Crystal, System, Method, Remark, Result
"aqueous conversion of [Co(NH2OH)2(H2O)4]²⁺ (octahedral, quartet, ligand bound by 1 O on N and 1 amine N, protonated at O on N and amine N) to [Co(NH2OH)2(H2O)3]²⁺ (square pyramidal, quartet, ligand bound by 1 O on N and 1 amine N, protonated at O on N and amine N)", "balanced by liquid water; ligand, in any protonation state: hydroxylamine", LC-ωPBE-D3(BJ)/SMD//B3LYP-D4 with no outer waters, not checked against measurements, standard free energy change ΔG° at 25 °C 20.4 kJ mol⁻¹
glassy InGaZnO4, "Zn atom (neighbours O at 1.87, 1.89 and 1.90 Å; nearest metal In at 2.99 Å; 2.36 Å from the defect) at an O vacancy holding one H (charge 0; as H on metal; the missing O was bonded to 2 In and 1 Zn; nearest metals In at 1.9 Å, In at 2.2 Å, Zn at 2.4 Å, Ga at 3.4 Å and Ga at 3.6 Å)", LAK on r2SCAN geometries, not checked against measurements; a learned potential made the glass; it may ionize in a larger cell; the isotropic part lacks core polarization; this form is never the stable one in HSE06, Fermi contact term a_iso for ⁶⁷Zn 48.9 MHz; smallest-magnitude ⁶⁷Zn A-tensor principal component 42.0 MHz; intermediate-magnitude ⁶⁷Zn A-tensor principal component 45.1 MHz; ⁶⁷Zn hyperfine coupling Azz (largest-magnitude principal value) 59.7 MHz